Simulation summary

With transition-state theory on optB88-vdW//r2SCAN+rVV10, we obtain for the reaction O-H* + Ru(PhEt)(Et-chd) → O-Ru(PhEt)(Et-chd·H)* (Ru(PhEt)(Et-chd) = (1-ethyl-1,4-cyclohexadiene)(ethylbenzene)ruthenium) on Cu2O(100) with 5.6 bridging OH per nm² (a model of copper's native oxide) (1.43 nm² cell, gas at 10 Pa) (remark: r2SCAN+rVV10 missed its lab check on sticking probabilities; a lower path may exist) a decadic logarithm of the reverse reaction rate constant, k in s⁻¹, at 250 °C of 5.9.

Calculations on Si substituting for Ni at the coincidence interface of NiAl(110) with Si-terminated 3C-SiC(111) (substituting on the most compressed Ni site, one solute atom per 1.16 nm², matched at 10:14 surface cells, rotated by 10.9°, SiC strained by 1.4% and -0.6%) with r2SCAN (remark: not checked against measurements; an idealized interface, with no sites tried inside the SiC) yield a segregation energy E_seg (zero: solute substituting in bulk NiAl, negative: bound) of -0.03 eV.

With r2SCAN, we obtain for an In atom (bonded to 6 O; 2.95 Å from the defect) at interstitial H (charge +1; as a hydroxyl; nearest metals Ga at 2.3 Å, Zn at 2.5 Å, Zn at 2.9 Å, In at 3.0 Å and In at 3.1 Å) in non-crystalline In–Ga–Zn oxide with [In]:[Ga]:[Zn] = 2:2:1 (remark: such values missed their lab check, which had only other elements; a learned potential made the glass) a ¹¹⁵In C_Q of 178 MHz and an EFG asymmetry parameter η of 0.28.

With RPBE, we obtain for a single Mn adatom on θ-TaN(0001), with a full layer of NH in the places of the next N (remark: the same calculation in r2SCAN+rVV10 missed its lab check on metal adatoms; an idealized termination) an E_ad, free-atom reference (negative for exothermic adsorption) of -1.761 eV.

With PBEsol ΔSCF on r2SCAN geometries, we obtain for Y incorporated on the Hf sublattice in baddeleyite-type HfO2 (charge -1, atom: O with 2 Hf at 1.99 to 2.08 Å and 1 Y at 2.17 Å, 2.2 Å from the defect) (remark: such values missed their lab check) an O 1s core-level shift relative to the same site in the perfect crystal of -0.55 eV and an O 1s core-level binding energy shift relative to the average over O sites in the perfect crystal of -0.79 eV.

Calculations on SF6 on Si-CH3-terminated α-cristobalite SiO2(101) (4.9 Si-CH3 per nm²) (undissociated, 0.61 molecules/nm²) with r2SCAN+rVV10 yield an adsorbate net charge from Bader analysis of -0.02 e and a shift in the local vacuum level above the surface upon adsorption of 0.01 eV.

With r2SCAN+rVV10, we obtain for the reaction Ta-N + H2O → Ta-OH + H-N of one molecule with one Ta-N bond in Ta3N5 in non-crystalline form (at one 1.93 Å bond picked for a low transition state and for a low product, with the attacked Ta bonded to 6 N, and the leaving N to 2 Ta at an angle of 145° to the bond, in the product) (remark: a learned potential made the glass; other bonds change too; the attacked bond doesn't fully break) a Bader atomic charge Q of the attacked tantalum centre of 2.64 e, a Bader effective charge of the departing N atom of -1.39 e, a Bader charge of the oxygen from the molecule of -1.31 e and a partial charge (Bader) on the transferred H of 0.41 e.

Calculations on an O atom (bonded to 2 In and 1 Ga; 3.75 Å from the defect) at an O vacancy (charge 0; the missing O was bonded to 2 In and 1 Ga; nearest metals Ga at 1.6 Å, In at 1.7 Å, In at 2.2 Å, Zn at 3.8 Å and In at 3.9 Å) in non-crystalline In–Ga–Zn oxide with [In]:[Ga]:[Zn] = 2:1:1 with r2SCAN (remark: not checked against measurements; a learned potential made the glass; with the core hole its sign may differ) yield an initial-state ΔBE(O 1s) vs. the O mean in the defect-free film of -0.29 eV and a ΔE_B(O 1s, initial state) with respect to the same site in the defect-free cell of -0.18 eV.

With RPBE//rev-vdW-DF2, we obtain for the surface reaction NH3_ads → NH2_ads + H_ads on Ru(0001) with 7.9 × 10¹⁴ cm⁻² of preadsorbed O (surface cell area 1.02 nm²) (remark: not checked against measurements) an energy change of the surface reaction, each species adsorbed on its own of 0.88 eV.

Calculations on a Zn atom (bonded to 4 O; 2.97 Å from the defect) at an O vacancy (charge +2; the missing O was bonded to 4 Zn; nearest metals Zn at 1.7 Å, Zn at 2.1 Å, Zn at 2.9 Å, Zn at 2.9 Å and Zn at 3.0 Å) in amorphous indium zinc oxide with an atomic In:Zn ratio of 1:5 with LAK on r2SCAN geometries (remark: such values missed their lab check; a learned potential made the glass) yield a ⁶⁷Zn quadrupolar coupling constant C_Q of 17.0 MHz.

With RPBE//rev-vdW-DF2, we obtain for CO adsorbed on Rh(111) precovered with 7.9 O per nm² (1.01 nm² cell) (remark: the same calculation in rev-vdW-DF2 missed its lab check on clean surfaces; the layer rearranges into a higher form than its reference, and a lower one may exist; the search may have missed a lower arrangement of the layer) an E_ads (negative if bound) of -0.90 eV and a shift in adsorption energy vs. the clean surface (positive if weaker) of 0.69 eV.

With RPBE + defect scattering theory, we obtain for a Ti-on-Si antisite defect in TiSi2 (Fddd) (a < b < c axis setting) (remark: not checked against measurements) a direction-averaged residual resistivity per atomic percent in the dilute limit of 27.2 μΩ cm per at.%.

With DD-RSH-CAM, we obtain for Y incorporated on the Be sublattice in alpha-BeO a d_min(Y–O), q = -2 of 2.10 Å, a displacement of Y from the lattice site in charge state -2 of 0.43 Å, a d_min(Y–O), q = -3 of 2.09 Å, a displacement of Y from the lattice site in charge state -3 of 0.42 Å, a d_min(Y–O), q = -5 of 2.09 Å and a displacement of Y from the lattice site in charge state -5 of 0.32 Å.

Calculations on the reaction [TiO(C2H4O2)(H2O)4]²⁺ ⇌ [TiO(C2H3O2)(H2O)4]⁺ + H⁺ in aqueous solution (ligand, in any protonation state: acetate) with LC-ωPBE-D3(BJ)/SMD//B3LYP-D4 with no outer waters and a literature proton hydration energy (remark: the same calculation in ωB97M-V/SMD missed its lab check; the method's mean absolute error on like measurements is 4.1 log units) yield a dissociation constant (pKa, 25 °C) of -4.3.

With harmonic transition-state theory on RPBE//rev-vdW-DF2, we obtain for breakdown of WO(CH3)Cl3 already adsorbed on tungsten (110) into WOCl3* and CH3* (remark: no saddle, as the path falls straight to the products; further bonds break past the saddle) a log10(k_f/s⁻¹) at 200 °C of 12.8, a log10(k_f/s⁻¹) at 300 °C of 12.9, a log10(k_f/s⁻¹) at 400 °C of 13.0 and a log10(k_rev/s⁻¹) at 300 °C, per site at unit coverages of 1.0.

Calculations on gaseous MoF4Cl (name: chlorotetrafluoromolybdenum) with ωB97X-D3(BJ) yield a most positive spin population of an individual fluorine atom from Hirshfeld analysis of 0.08 and an integrated spin density on the Cl atom (Hirshfeld partitioning) of 0.06.